Calculated properties

Task: estimate the r²SCAN+rVV10 result for As_Te (next to 3 Ga) in Ge₂SbGaTe₅ [P3m1] (20% As-doped) (remark: doubtful: it relaxed to a cell whose proportions differ from the given one's by over 8%).
Answer: density of states within about 0.4 eV of the Fermi energy 0.334 states/eV per atom